First-principles data

## α-Mg₂C₃(100) surface, 10.5 Å film
PBEsol+D3(BJ) results
CBM depth below vacuum: 3.45 eV